Calculated properties

| Compound | Space group | Case | Functional | Remark | Result |
|---|---|---|---|---|---|
| tetragonal MoSi2 | I4/mmm, #139 | suspended (101)-oriented film, 1.19 nm in thickness,, 12 atomic layers, both faces Si-terminated and cut 0.99 Å above the next Mo layer, with 7.4 Cl atoms/nm² adsorbed in an ordered layer on the top face | PBEsol on rescaled r2SCAN geometries | - | DOS(E_F) normalised by the number of atoms in the conductor 0.249 states/(eV atom) |
| monoclinic ZrO2 | - | Cl–Sc defect pair (Cl_O–Sc_Zr), charge +1, spin 1/2, on the O site with 3 Zr at a mean 2.09 Å, about C1 symmetry, nucleus: Zr with 7 O at 2.04 to 2.27 Å, 2.18 Å from the atom with the most spin | r2SCAN on HSE06 geometries | this charge is never the stable one; the isotropic part lacks core polarization; in a test radical the isotropic part was over 25% off the all-electron value | anisotropic component (A∥ − A_iso)/2 of the ⁹¹Zr hyperfine tensor 0.54 MHz |
| orthorhombic ZrSi2 | Cmcm, #63 | vanadium diffusion via vacancies, on Zr's site, paired with a vacancy of Zr, axes c < a < b | RPBE on r2SCAN geometries | the same calculation in r2SCAN missed its lab check; an upper bound | activation energy for diffusion with a frozen-in vacancy concentration 4.02 eV |
| interstitial carbon impurity just beneath the (100) face of molybdenum | - | 1.3 C atoms/nm², most stable site up to 2.15 Å deep | rev-vdW-DF2 | - | vibrational wavenumber of C in the frozen host (lowest of its three modes) 528 cm-1; intermediate frequency among the three frozen-host vibrational modes of the carbon atom 529 cm-1; frozen-host frequency of the hardest of the three vibrational modes of the carbon atom 802 cm-1 |
| oxygen vacancy in amorphous mixed Sn–Zn oxide, metal ratio Sn:Zn = 1:1 | - | - | DD-PBE0 | a learned potential made the glass; not checked against measurements; in r2SCAN it would probably ionise first at most sites; a larger cell would probably lower r2SCAN's barrier at most sites | std. dev. over sites of the lowest single-hop barrier for the vacancy to move, charge 0 0.57 eV |
| Pca2_1 HfO2 (010) slab in vacuum (6 cation layers) | - | polar axis c, 2×1 cell, bare, doped with 1 La for Hf and 1 interstitial H per 53 Å² cell, dopants in the second cation layer at the face with the higher vacuum level before doping | one-shot HSE06 on r2SCAN+rVV10 orbitals and geometries | not checked against measurements | E_sol (from H2O and hexagonal La2O3, releasing m-HfO2) -0.837 eV per La |
| H-terminated InN(0001) apart from the reaction site | - | reaction OH* + H* → H2O(g) (recombinative desorption) at two neighbouring top atoms (In-OH and In-H), H on three top atoms in four, 1.30 nm² cell | RPBE//r2SCAN+rVV10 | r2SCAN+rVV10 missed its lab check on barriers; a structure isn't fully relaxed; its electronic state is in doubt; the surface rearranged as it relaxed | reverse activation energy from the adsorbed products 0.82 eV |
| quartz (SiO2) | P3_221, #154 | Al–Li defect pair (Al_Si–Li_i), charge +1, spin 1/2, about C1 symmetry, nucleus: O with 1 Si at 1.69 Å and 1 Al at 1.82 Å, with the most spin | r2SCAN on HSE06 geometries | HSE06, which gave the structure, may spread the hole too far | nuclear quadrupole coupling constant of ¹⁷O -9.07 MHz; spin density integrated over the atom's Voronoi cell 0.596 electrons |
| SiC | F-43m | Ge on Si's site at the C core of the 90° Shockley partial, Burgers vector 1/6⟨112⟩, line along ⟨110⟩, glide plane (111), core structure: glide set, with the double-period reconstruction, one defect per 12.3 Å of line | dielectric-dependent r2SCAN hybrid on r2SCAN geometries | the same calculation in r2SCAN missed its lab check in Si | binding energy to the dislocation in charge state 0 (positive = attractive) 0.29 eV |
| reaction O2* → 2 O* on Rh(211) precovered with 1.7 MeCp per nm² | - | 1.78 nm² cell | optB88-vdW//rev-vdW-DF2 | the same calculation in rev-vdW-DF2 missed its lab check on clean surfaces' barriers; the layer has a lower arrangement that the search missed; counts from the reactant's rearranged layer; the top may be too high, as its layer is in a higher form than the reactant's; any barrier to entering the layer is left out | E_a,app (from the gas-phase reactant) -2.26 eV |
| cubic C | Fd-3m, #227 | substitutional Mo impurity, charge 0, spin 1, about Td symmetry, nucleus: C with 4 C at 1.52 to 1.54 Å, 5.07 Å from the atom with the most spin, mean of 12 alike | hybrid DFT (HSE06) | - | ¹³C Fermi contact term a 0.81 MHz; axial component b of the carbon-13 hyperfine tensor (A∥ = a + 2b) 0.14 MHz; spin density integrated over the atom's Voronoi cell 0.001 electrons |
| amorphous Ga-Zn-O with Ga:Zn = 2:1 | - | O atom (bonded to 2 Ga and 2 Zn; 3.09 Å from the defect) at interstitial H (charge +1; as a hydroxyl; nearest metals Ga at 2.4 Å, Zn at 2.5 Å, Ga at 2.5 Å, Ga at 2.6 Å and Zn at 3.3 Å) | DFT (r2SCAN) | not checked against measurements; a learned potential made the glass; without the cell's charged background, about 0.2 eV higher per unit of positive charge; with the core hole its sign may differ | initial-state O 1s core-level binding energy shift relative to the O average in the defect-free film 0.46 eV; initial-state oxygen 1s core-electron binding energy minus that of the same atom without the defect 0.13 eV |
| clean (101) facet of anatase-phase TiO2 | - | ordered monolayer of the carboxylic acid C7H5F9O2 (R-COOH → RCOO* + H*, R = 1H,1H,2H,2H-perfluorohexyl, H* on a surface anion) | r2SCAN+rVV10 on rev-vdW-DF2 geometries | not checked against measurements; a small difference, which magnifies errors | grafting energy per additional molecule between grafting densities of 2.07 and 2.58 nm⁻² (negative = favourable) -2.2 eV; grafting energy per additional molecule between grafting densities of 2.58 and 3.45 nm⁻² (negative = favourable) -1.6 eV |
| amorphous In-Zn-O with In:Zn = 2:1 | - | O atom (bonded to 3 In and 1 Zn; 3.38 Å from the defect) at an O vacancy (charge +2; the missing O was bonded to 4 In and 1 Zn; nearest metals In at 2.3 Å, In at 2.3 Å, Zn at 2.4 Å, In at 2.4 Å and In at 2.5 Å) | DFT (r2SCAN) | not checked against measurements; a learned potential made the glass; without the cell's charged background, about 0.2 eV higher per unit of positive charge; with the core hole its sign may differ | initial-state O 1s core-level binding energy shift relative to the O average in the defect-free film 0.17 eV; initial-state oxygen 1s core-electron binding energy minus that of the same atom without the defect -0.17 eV |
| cubic Pt | Fm-3m, #225 | [011] step on the (100) surface, unreconstructed, one layer high, from the vicinal (3 -1 1) surface with terraces 4.2 Å wide, for the Pt atom with 7 neighbours within 3.32 Å | DFT-PBEsol | - | displacement Δz from the ideal bulk site along the outward normal of the vicinal surface -0.17 Å; average bond length change relative to bulk -2.5 %; centroid of the occupied d-projected DOS with respect to E_F -2.66 eV |
| cubic BAs | F-43m, #216 | B-site Hf, charge -1, Hf relaxed off the site, like an interstitial beside a vacancy | hybrid DFT (HSE06) | rough, as its electronic state depends on the k-points; rough, as a distortion around the defect is nearly unstable | k_stretch(Hf–As) for the 5th–6th closest As to Hf among those adjacent to it or to its initial site 8.0 eV/Å²; radial force constant for the 7th shortest Hf–As contact (counting As atoms neighbouring Hf or its unrelaxed site) 0.4 eV/Å² |
| 180° DW on (10-10) in wurtzite-type CdSe | - | the zigzag inversion boundary IDB*, at -3% biaxial strain across the polar axis | LDA on r2SCAN+rVV10 geometries | not checked against measurements; the cell's two walls may interact; the functionals may have ended in unlike forms of the wall | domain wall energy per unit area 138.5 mJ/m² |
| GaN | P63mc | recoiling Ga atom, wurtzite structure, bonded to 4 N, 192-atom cell at 0 K, kicked about 3° off [000-1], 69° from pointing at a bonded neighbour, on a line that passes 0.2 Å from the N atom 3.2 Å ahead, one trajectory after a recoil of 51.4 eV | r2SCAN molecular dynamics | - | PE at 650.73 fs, referenced to the perfect lattice 17.06 eV |
| adsorbate-free Ir(111) | - | W atom (in Cl4W; bonded to 4 Cl, and to 2 Ir of the surface) of the adsorbed product of the step WCl5 → WCl4* + Cl*, coverage 0.98 per nm² | RPBE ΔSCF on r2SCAN+rVV10 geometries | its lab check passed, but had no case like this; its calibration, in a metal, may not carry over; the product may have lower forms; about the mean of a spin-split line; less sure for a transition metal in a compound | binding energy of the W 4f7/2 photoemission line (zero at the Fermi level, calibrated using one measured line) 32.39 eV |
| orthorhombic HfO2 | Pca2_1, #29 | Hf-site Co | hybrid DFT (HSE06) | - | shortest Co–O bond length, q = +2 1.82 Å; off-center displacement of Co (charge state +2) 0.34 Å; shortest Co–O bond length, q = -1 1.83 Å; off-center displacement of Co (charge state -1) 0.26 Å; shortest Co–O bond length, q = -2 2.06 Å; off-center displacement of Co (charge state -2) 0.13 Å |
| the reaction NH3* → NH2* + H* on Ru(0001) precovered with 9.8 CO per nm² | - | 1.02 nm² cell | RPBE//rev-vdW-DF2 | any barrier to entering the layer is left out | E_a,app (from the gas-phase reactant) 1.03 eV |
| aqueous cleavage of the Hf-N bond of Hf(NH2)3-NHHf(NH2)3 (a cluster model of a nitrogen-rich nitride of Hf) by OH⁻ | - | 3 further explicit waters, etchant at 1 mol/L, hydrolysis | ωB97M-V/SMD//B3LYP-D4 | this method missed its lab check; the metal has fewer neighbors than in many solids, so may react far more easily than its film; the metal may hold too few waters; ωB97M-V's barriers on metals are below measured ones; forms with a further bridge, which can be much lower, were left out | contribution of the gas-phase electronic energy to Δ‡G at T = 25 °C 119.9 kJ mol⁻¹; contribution of implicit solvation to the free energy of activation at 25 °C -70.5 kJ mol⁻¹; zero-point component ΔE_ZPE of the Gibbs activation energy at 25 °C 8.5 kJ mol⁻¹; −TΔS‡ at 25 °C 5.0 kJ mol⁻¹ |
| HfO2 (monoclinic, (001) orientation) on SiO2 (amorphous) | - | O atom (bonded to 1 Si at 1.57 Å and 1 Hf at 2.00 Å with an angle of 152°; 3.1 Å from the defect's centre; 1.5 Å into the amorphous SiO2 from the interface) at an O vacancy with added 2 H (charge -2; 1.2 Å into the monoclinic HfO2 from the interface) in a stack | PBEsol ΔSCF on HSE06 geometries | atoms' shifts narrowly missed their lab check; one small model of the interface | ΔBE (O 1s, same atom, with defect minus without) -0.61 eV; O 1s core-level shift in the initial-state approximation, with respect to the same atom in the absence of the defect -0.58 eV; final-state component of the O 1s CLS vs. the same atom in the defect-free cell -0.03 eV |
| clean GaSb(110) | - | reaction Te (adatom) + Sb (top layer) → Te (top layer) + Sb (adatom) (incorporation of an adatom), 1.58 nm² cell | rev-vdW-DF2//r2SCAN+rVV10 | not checked against measurements | E_incorp (negative if energetically favourable) -0.32 eV |
| hexagonal BN | - | N–Si defect pair (N_B–Si_B), at the measured lattice, charge +1, atom: N with 3 N at 1.46 to 1.49 Å, part of the defect | r2SCAN ΔSCF | such values missed their lab check | ΔE_B(N 1s) relative to the perfect crystal 4.56 eV; initial-state contribution to the N 1s core-level shift relative to the perfect crystal 4.83 eV; final-state relaxation contribution to the N 1s BE shift from the perfect-lattice value -0.27 eV |
| cubic W | Im-3m, #229 | Mo solute atom at the (110) surface, unreconstructed, with the step along [1-11], on the vicinal (5 4 -1) surface with terraces 11.6 Å wide, one Mo per 8.2 Å of step, with Mo in place of a top-layer W atom in the terrace's middle | RPBE on rescaled PBEsol geometries | - | Mo site moment, m(Mo) 0.0 Bohr magnetons |
| GeSe in the amorphous state | - | reaction Ge-Se + CH3OH → Ge-OCH3 + H-Se of one molecule with one Ge-Se bond, at one 2.36 Å bond picked for a low transition state, with the attacked Ge bonded to 4 Se, and the leaving Se to 2 Ge at an angle of 97° to the bond | rev-vdW-DF2 on r2SCAN+rVV10 geometries | barely checked against measurements; a learned potential made the glass; probably about 0.2 eV too low, to judge by coupled cluster on molecules; a higher saddle may lie on the way | TS energy (relative to the isolated molecule and bare glass) 0.57 eV; E_TS − E(lowest state of the molecule beside the bond) 1.28 eV |
| the gas-phase abstraction Rh(EtCp)(cod) + CH3 → Rh(cyclo[C(CH2CH2)CHCHCHCH])(cod) + CH4 | - | cod: 1,5-cyclooctadiene | transition-state theory with Eckart tunneling on PBE0-D3(BJ)//ωB97X-D3(BJ) | not checked against measurements | log10 of the high-pressure-limit rate constant (cm³ molecule⁻¹ s⁻¹) at 100 °C -18.4; log10 of the high-pressure-limit rate constant (cm³ molecule⁻¹ s⁻¹) at 200 °C -17.6; log10 of the high-pressure-limit rate constant (cm³ molecule⁻¹ s⁻¹) at 300 °C -16.9; log10 of the high-pressure-limit rate constant (cm³ molecule⁻¹ s⁻¹) at 400 °C -16.4 |
| hexagonal Co | P6_3/mmc, #194 | decohesion at a (0001) layer of chromium atoms substituting for cobalt, 4.78 Cr per nm² or 1 per 4 primitive cells of the plane, neutral cell, cut between atomic planes 1.98 Å apart, with Cr on the relaxed surface after cleaving | DFT-PBEsol | - | q_Bader(Cr) 0.59 e; closest Cr-Co contact 2.437 Å; Cr height above the topmost host atom 0.06 Å; Cr site moment, m(Cr) 2.29 Bohr magnetons |
| bare AlN (10-10) surface | - | reaction AsH3(g) → AsH2* + H* (dissociative adsorption; AsH2 goes to the Al atom and H to the N atom) at two top atoms that face each other across a trough (bare Al and bare N), 1.23 nm² cell | r2SCAN+rVV10 | charges from the smooth valence density | total Bader charge of the atoms that came from the gas, at the transition state -0.07 e; summed Bader charge of the atoms from the gas phase in the adsorbed-product state -0.26 e |
| adsorbate-free Al(111) | - | C atom (in C6MoO5; bonded to O and Mo; one of 5 alike) of reacted Mo(CO)6 (split into C6MoO5 (on Al) and O (on Al)), coverage 0.91 per nm² | PBEsol ΔSCF on r2SCAN+rVV10 geometries | not checked against measurements; other products may be lower | C 1s core-level shift (work function of the adsorbate-free surface added) with respect to C bound to O and Mo in gaseous molybdenum hexacarbonyl -3.14 eV |
| Ga2O3 in the amorphous state | - | O atom (bonded to 3 Ga; 3.40 Å from the defect) at an O vacancy holding one H (charge -1; as H on metal; the missing O was bonded to 3 Ga; nearest metals Ga at 1.9 Å, Ga at 1.9 Å, Ga at 2.0 Å, Ga at 2.6 Å and Ga at 3.2 Å) | DFT (r2SCAN) | not checked against measurements; a learned potential made the glass; metals trap two of the electrons; without the cell's charged background, about 0.2 eV higher per unit of positive charge; with the core hole its sign may differ | initial-state O 1s core-level binding energy shift relative to the O average in the defect-free film 0.23 eV; initial-state oxygen 1s core-electron binding energy minus that of the same atom without the defect -0.08 eV |